Computed values

When N replacing O near the interface of SiO2 on the polar GaN surfaces (1.3 Å inside the a-SiO2 layer, measured from interface 1 with the Ga-face (0001) of GaN, site bonded to 1 Ga atoms and 1 Si atoms) is calculated with r2SCAN meta-GGA (remark: one site in one model; a metastable level in HSE06; includes a wider rearrangement of the stack; not converged with the cell's size; the same calculation in HSE06 missed its lab check), the thermodynamic charge transition level ε(+3/+2) referenced to the GaN valence band maximum is 0.88 eV.

When V_N near the Al2SiO5/GaN(0001) interface (depth 0.8 Å in the GaN, N-polar (000-1) face against Al2SiO5, interface 2) is calculated with TASK (remark: one site in one model; includes a wider rearrangement of the stack; the same calculation in HSE06 missed its lab check), the thermodynamic charge transition level ε(+3/+1) referenced to the GaN valence band maximum is 0.22 eV and the thermodynamic charge transition level ε(+1/-1) referenced to the GaN valence band maximum is 3.05 eV.